First-principles data

compound  space group  case  functional  remark  result
Cr2Te3Se  P21  -  DFT (r2SCAN)  -  volume per atom 24.2 Å³/atom
AgCuTl₂S₄  I-42m, no. 121  +1.2% biaxial strain in the (001) plane  hybrid DFT (HSE06)  -  calculated direct gap Eg,dir 0.158 eV; ΔE vs. the undeformed cell 1.213 meV per atom; average in-plane normal stress (+ tensile, − compressive) 0.697 GPa
Ca4Bi2O  I4/mmm  +4.5% shear strain between [100] and [001]  DFT (LDA)  -  calculated direct gap Eg,dir 0.997 eV
MgGa₂S₂Te₂  C2, no. 5  -  DFT (PBEsol)  -  volume per atom 26.5 Å³/atom
KNaGe₂H₆  Pm, no. 6  -  DFT (LDA)  doubtful: the cell and its end members may not have kept one structure  alloy formation enthalpy from the P21/m parent compounds KGeH₃ and NaGeH₃ 8.801 meV per atom
ordered ScAl₀.₅In₀.₅  Fm-3m, no. 225  -  BEEF-vdW  -  lowest q = 0 optical phonon frequency ν_opt (minus sign if imaginary) 169.6 cm⁻¹
Pb₄S₂SeTe  R3m, no. 160  -  SOGGA11-X  -  calculated direct gap Eg,dir 2.130 eV
Cd₂PbSe₂S₂  Fmm2, no. 42  -  DFT (r2SCAN)  -  volume per atom 28.9 Å³/atom
Al₃GaN₃P  Cm, no. 8  -  DFT (r2SCAN)  -  volume per atom 12.8 Å³/atom
Ag₂CuAl₃  P-3m1, no. 164  on the lattice of Pd2CuAl3  DFT (r2SCAN)  -  c-axis resistivity–mean free path product 11.95 10⁻¹⁶ Ω m²
Mg₂HfZn₆  P6/mmm, no. 191  -  DFT (r2SCAN)  -  mass density 6.965 g/cm3; average distance from each atom to its closest neighbor 2.664 angstrom; lattice parameter a 7.601 angstrom; unit-cell parameter c 2.951 angstrom; ⟨dNN⟩ (Hf site, 14-fold coordination) 2.936 angstrom
Al₃PAs₂  I-4m2, no. 119  -  PBEsol+D3(BJ)  -  formation energy -0.40 eV per atom
FrCuS  Cmcm  -  r2SCAN+rVV10  -  formation energy -0.89 eV per atom
LuSeF  P4/nmm  -  rev-vdW-DF2  -  formation energy -2.83 eV per atom
ordered W₀.₇₅Mo₀.₂₅  Pm-3n, no. 223  -  hybrid DFT (HSE06)  doubtful: it includes the strain energy of another functional's geometry  formation energy 0.15 eV per atom
Ti₂NbSn  Cmcm, no. 63  -  r2SCAN+SOC  -  calculated electronic band gap 0.00 eV